First-principles data

bare monoclinic HfO2(-111), etch step PF3(g) → F (on 1 Hf) + PF2 (on 2 Hf and 1 O) (PF3 breaking its P-F bond), 1.31 nm² cell by rev-vdW-DF2//r2SCAN+rVV10 (remark: not checked against measurements) -> energy of reaction, separated reactants to product -1.14 eV
gaseous Al2Me6, name: trimethylaluminium dimer by CCSD(T)//ωB97X-D3(BJ) -> vertical ionisation energy (VIE) 9.73 eV, adiabatic IP 8.54 eV
a Si vacancy near the interface of SiO2 on Si(110), 4.7 Å into the Si from interface 1, at a site bonded to 4 Si by r2SCAN (remark: one site in one model; one charge is only metastable; the same calculation in HSE06 missed its lab check) -> E$_{t}$ − E$_{v}$ (-1/-2), Si 0.82 eV
cubic Ir (Fm$\bar{3}$m), free-standing 1.11 nm thick (111) film, thickness: 5 atomic layers, top-side adsorbate: ordered H at 7.8 atoms/nm², temperature: 300 K, transport direction: [1$\bar{2}$1] by RPBE on rescaled r2SCAN geometries (remark: not checked against measurements) -> ballistic Landauer conductance per unit width at μ − E$_{F}$ = -0.2 eV 21.9 G₀/nm, ballistic Landauer conductance per unit width at μ − E$_{F}$ = -0.1 eV 22.5 G₀/nm, ballistic Landauer conductance per unit width at μ − E$_{F}$ = +0.1 eV 20.0 G₀/nm, ballistic Landauer conductance per unit width at μ − E$_{F}$ = +0.2 eV 20.7 G₀/nm
adsorbed SiH$_{3}$ on the Si-terminated (112) surface of tetragonal WSi$_{2}$, supercell area of 1.24 nm² by RPBE//rev-vdW-DF2 (remark: not checked against measurements) -> ΔE$_{f}$ per adsorbate at 7.2 nm^-2 vs. SiH$_{4}$(g) and H$_{2}$(g), mean 0.07 eV, ΔE$_{f}$ per adsorbate at 9.6 nm^-2 vs. SiH$_{4}$(g) and H$_{2}$(g), mean 0.42 eV
amorphous Si3N4 with 4.3 NH2 and 4.3 NH per nm², reaction C5H7O2* + H* → Hacac at a full inhibitor layer of acetylacetone (enol) (bound by Hacac + NH2* → C5H7O2* + NH3; 3.4 per nm²), 1.16 nm² cell by HSE06-D3(BJ)//r2SCAN+rVV10 (remark: r2SCAN+rVV10 missed its lab check on layers' densities and losses; its edge-sharing tetrahedra may be unusually reactive; one patch of a glass that a learned potential made; the product isn't quite the equation's; the slab has a lower form) -> reaction energy including product desorption 3.68 eV
hexagonal GaP (P6$_{3}$mc), slip by 1/3[-1-123] on (11-22), interplanar spacing 1.23 Å at the slip plane by HSE06 on r2SCAN geometries (remark: not checked against measurements) -> unstable stacking energy, atoms relaxed only perpendicular to the fault plane 2139 mJ/m²
low-density non-crystalline InGaZnO$_{4}$ (mass density 5.53 g/cm³), In atom (bonded to 5 O; to 6 O without the defect; 2.30 Å from the defect) at an O vacancy (charge +2; the missing O was bonded to 1 In and 2 Ga; nearest metals In at 2.3 Å, Ga at 2.5 Å, Zn at 2.9 Å, Ga at 3.1 Å and Ga at 3.5 Å) by LAK on r2SCAN geometries (remark: such values missed their lab check, which had only other elements; a learned potential made the glass) -> ¹¹⁵In quadrupolar coupling constant C_Q 238 MHz
aqueous reaction in which the HO$_{2}$⁻ anion oxidizes the germanium–silicon bond of the SiGe model cluster Ge(SiH$_{3}$)$_{2}$F-SiH$_{3}$, stepwise oxidative pathway, 1 M etchant, 3 added explicit waters by ωB97M-V/SMD//B3LYP-D4 (remark: this method missed its lab check; ωB97M-V's barriers for Ge and SiGe are far above those from measured etch rates) -> contribution of the gas-phase electronic energy to Δ‡G at T = 25 °C 15.5 kJ/mol, solvation contribution to the Gibbs free energy of activation (implicit solvent, 25 °C) 35.0 kJ/mol, ΔZPE term of the free-energy barrier ΔG‡ at 25 °C -7.4 kJ/mol, thermal enthalpy contribution to the Gibbs free energy of activation at 25 °C 0.9 kJ/mol, entropic barrier −TΔS‡ at 25 °C -4.4 kJ/mol
monoclinic (P21/c) Hf0.5Zr0.5O2 with C on 3.12% of the cation sites, stress-free, one quasi-random Zr16Hf15CO64 cell by r2SCAN+rVV10 -> orientationally averaged static dielectric constant, clamped cell 17.8, minimum principal static dielectric constant (clamped, constant strain) 15.1, middle principal static relative permittivity at fixed strain 18.6, highest principal static relative permittivity at constant strain 19.6
rutile TiO2 with 6 Zr for Ti in 8 formula units, one quasi-random cell, stress-free, space group Cm, the ideal rutile cell's axes a ≤ b by LDA (remark: the same calculation in r2SCAN+rVV10 missed its lab check; the cell is polar, so this may be a frozen ferroelectric's response; undoped rutile TiO2 comes out much too soft) -> frequency of the soft mode polarized along a 170 1/cm, soft-mode frequency along the b axis 170 1/cm, c-axis soft-mode frequency 269 1/cm, relative contribution of the soft mode to the lattice dielectric constant along a 0.28, relative contribution of the soft mode to the lattice dielectric constant along b 0.28, fraction of the c-axis ionic permittivity due to the soft mode 0.55
amorphous In-Ga-Zn-O (In:Ga:Zn = 3:1:2), O atom (bonded to 3 In at 2.10 to 2.22 Å), undefected host, quenched structure no. 5 by HSE06 on r2SCAN geometries (remark: such values missed their lab check; a learned potential made the glass) -> ¹⁷O quadrupole coupling C_Q (eQV_zz/h) 5.92 MHz
amorphous oxide of Ga and Zn in the atomic ratio 5:1, Ga atom (bonded to 4 O and 1 H; to 5 O without the defect; 1.73 Å from the defect) at an O vacancy holding two H (charge 0; as two H on metals; the missing O was bonded to 3 Ga; nearest metals Ga at 1.6 Å, Ga at 2.0 Å, Ga at 2.1 Å, Ga at 3.5 Å and Ga at 3.5 Å) by r2SCAN (remark: not checked against measurements; a learned potential made the glass; with the core hole its sign may differ) -> initial-state Ga 1s core-level binding energy shift relative to the Ga average in the defect-free film 0.46 eV, Ga 1s BE shift (initial state only, same atom, defective minus pristine) -0.06 eV
OH-covered Cu$_{2}$O(100) (5.6 bridging OH per nm²), a model for native Cu oxide, reaction O-H* + Ru(tmm)(CO)3 → O-Ru(CO)3(tmm·H)* (Ru(tmm)(CO)3 = tricarbonyl(trimethylenemethane)ruthenium) at a full inhibitor layer of acetylacetone (enol) (bound by Hacac + OH* → C5H7O2* + H2O; 2.8 per nm²), 1.43 nm² slab cell, gas phase at 10 Pa by transition-state theory on rev-vdW-DF2//r2SCAN+rVV10 (remark: not checked against measurements; a higher saddle may lie on the way; from a constrained structure, not a true saddle; the true top may be higher; with estimated vibrations) -> log10 of the forward rate constant from the adsorbed state (s⁻¹) at 250 °C -16.2
nitrogen substituting for oxygen in amorphous indium gallium zinc oxide (In:Ga:Zn = 2:2:1), charge state 0, N–Zn bond length 1.97 Å, N–In bond lengths 2.19 and 2.19 Å by r2SCAN (remark: a learned potential made the glass) -> Bader partial charge on that nitrogen -1.15 e
Ag on Ta's site in amorphous Ta75Si25, mean over sites by RPBE on r2SCAN geometries (remark: not checked against measurements; a learned potential made the glass; sites were chosen for an easy hop of the host's atom) -> E$_{bind}$ to an adjacent Ta vacancy (> 0 for attraction) 0.37 eV, migration barrier into a neighboring Ta vacancy 0.32 eV, ΔE$_{a}$ vs Ta self-diffusion, vacancy hop (barrier difference − binding) -0.50 eV
gaseous Ru(CO)(PMe3)⁻, doublet, anion of: carbonyl(trimethylphosphine)ruthenium by B2GP-PLYP-D3(BJ)//ωB97X-D3(BJ) -> relative electronic energy of the quartet state (doublet = 0) 0.87 eV
Ru(0001), with a quarter layer of O in hcp hollows (2×2), adsorbed atomic N, coverage 0.99 per nm² by r2SCAN on r2SCAN+rVV10 geometries -> post-adsorption work function φ 5.41 eV
gas-phase reaction Si3H8 → SiH3SiH + SiH4 by a collision-limit estimate on PBE0-D3(BJ) with Lindemann falloff (remark: not checked against measurements) -> log10 of the upper limit to the rate constant in s⁻¹ at 300 °C in 100 Pa of N$_{2}$ -4.9
the reaction IrCl(CO)3(g) → Ir(s) + 3/2 C(s) + 3/2 CO2(g) + 1/2 Cl2(g) by RPBE//rev-vdW-DF2 (remark: this method missed its lab check, putting depositions too far uphill) -> reaction energy (electronic) -0.26 eV, ΔG at 200 °C with each gas at 1 bar -0.51 eV, ΔG at 300 °C with each gas at 1 bar -0.56 eV, ΔG at 400 °C with each gas at 1 bar -0.61 eV
gas-phase dissociative ionization e⁻ + SiI(NMe2)3 → Si(NMe2)3 + I⁺ + 2 e⁻ by r2SCAN-D4//ωB97X-D3(BJ) (remark: not checked against measurements) -> thermochemical threshold E$_{th}$(0 K) 13.82 eV
H2 adsorbed on Si-terminated ZrSi2(021) (axes c < a < b) by r2SCAN+rVV10//rev-vdW-DF2 (remark: the same calculation in rev-vdW-DF2 missed its lab check on binding energies) -> harmonic-oscillator adsorption free energy at 10 Pa, 200 °C 0.84 eV, harmonic-oscillator adsorption free energy at 10 Pa, 300 °C 1.03 eV, harmonic-oscillator adsorption free energy at 10 Pa, 400 °C 1.23 eV
Ruddlesden-Popper phase Ca$_{2}$ZrO$_{4}$, Pbca, epitaxial (001) film, biaxial strain -2%, axes a ≤ b referred to the ideal Ruddlesden-Popper cell by LDA (remark: the same calculation in PBEsol on the r2SCAN+rVV10 structure missed its lab check) -> electronic contribution to the permittivity along a 4.24, b-axis optical permittivity 4.24, clamped-ion dielectric constant in the c direction 4.14
aqueous cleavage of the Ge-H bond of GeH(GeH3)2-H (a cluster model of germanium) by HF2⁻ with NH4⁺, 3 extra explicit H2O, [preassociated etchant] = 1 M, direct route, no adduct by ωB97M-V/C-PCM//B3LYP-D4 (remark: this method missed its lab check; the change with temperature is unreliable; ωB97M-V's barriers for Ge and SiGe are far above those from measured etch rates) -> log10 of the Eyring rate constant per bond (s⁻¹) at 80 °C and 1 M preassociated etchant -10.1